## V7Mo (space group R-3m), Ta substituting for Mo, 1 in 4
GGA-PBEsol results
substitution energy E_sub: 0.48 eV

## wurtzite-stannite copper zinc silicon selenide, gold-on-copper substitution, 1 of 8 replaced
HSE06 hybrid DFT results
length of lattice vector a: 7.790 Å
unit-cell parameter b: 6.872 Å
c-axis length: 6.522 Å
average distance from the dopant site to its 4 nearest neighbors: 2.583 Å
ΔV_atom/V_atom: 1.355 %

## (010) monoclinic Sc₅ZrP₆ surface (space group C2/m), 16.7 Å thick film
PET-OMat-S (machine-learned potential) results
surface energy σ: 1.48 J m-2

## Ba3VO6 (space group Cmc21), Cs substituting for Ba (7-fold site), 8.33% Cs
r²SCAN+D3(BJ) results
remark: doubtful: the cells may differ in a second way, such as a distortion that only some of them made, so their differences needn't come from the stated change
total magnetization of the cell: 5 Bohr magnetons

## orthorhombic zinc metavanadate (ZnV₂O₆) (space group Amm2), neutral vacant oxygen site (2-fold site), 36-atom cell, chemical potentials of the pure elements
optPBE-vdW results
remark: doubtful: it includes the strain energy of another functional's geometry
formation energy: 4.68 eV

## (110) cubic MnFeNiGa surface (space group F4̄3m), 8.0 Å thick film
TM results
electronic density of states near the Fermi level (within about 0.2 eV): 0.798 states/eV per atom
spin polarisation near the Fermi level: 10.69 %
largest local spin magnetic moment μ_spin: 3.325 Bohr magnetons

## tetragonal YPd₅Sn (space group P4/mmm), scandium-on-yttrium substitution, dopant: Sc, 25%
DFT-LDA results
electronic density of states near the Fermi level (within about 0.4 eV): 0.242 states/eV per atom

## tetragonal tribarium silicate (Ba₃SiO₅) (space group I4/mcm), tungsten-on-silicon substitution, 1 of 4 replaced
HSE06 hybrid DFT results
calculated widest DOS gap near the Fermi level EF: 2.441 eV
calculated HOMO-LUMO gap: 2.441 eV

## Au3Sb2 (space group R-3m)
DFT-LDA results
electronic density of states near the Fermi level (within about 0.2 eV): 0.434 states/eV per atom

## tetragonal RuIrO₄ (space group I4₁md)
HSE06 hybrid DFT results
electronic density of states near the Fermi level (within about 0.4 eV): 0.324 states/eV per atom

## (112̄0) trigonal YGaN₂ surface (space group P3m1), 3.5 Å thick film
HSE06 hybrid DFT results
calculated Eg: 2.55 eV

## WPd4Au (space group Pmmm), (110) surface, 9.1 Å film
HSE06 hybrid DFT results
remark: doubtful: it includes the strain energy of another functional's geometry
surface energy σ: 1.44 J m-2